Computed values

## TcKRb2O4 (I-4)
optB88-vdW results
theoretical smallest direct gap: 1.091 eV

## CdZnMg2Se4 (I-4)
r²SCAN+D3(BJ) results
theoretical smallest direct gap: 2.325 eV

## KCuS (Pnma)
HSE results
theoretical smallest direct gap: 3.103 eV
shear modulus (Hill average): 6.13 GPa
Young's modulus (Hill average): 16.44 GPa
Poisson's ratio (Hill average): 0.342
longitudinal speed of sound in a polycrystal: 3.219 km/s
transverse speed of sound in a polycrystal: 1.578 km/s

## gamma-cuprous iodide, P = 0.5 GPa
r²SCAN+D3(BJ) results
theoretical smallest direct gap: 1.778 eV
observed: CuI (F-43m) at ambient pressure: band gap = 3.0 eV (approximate)

## Al5P2Sb3 (R3m)
HSE results
theoretical smallest direct gap: 1.038 eV
hole mass (harmonic mean over directions): 0.253 m_e

## TlAgI2 (I4/mcm), P = 1 GPa
LDA results
theoretical smallest direct gap: 1.299 eV

## CuYOTe (P4/nmm), in the LaCuOTe lattice
HSE results
theoretical smallest direct gap: 2.139 eV

## AuSiAs (R3m), under uniaxial strain of +3% in the [11-20] direction
HSE results
theoretical smallest direct gap: 1.883 eV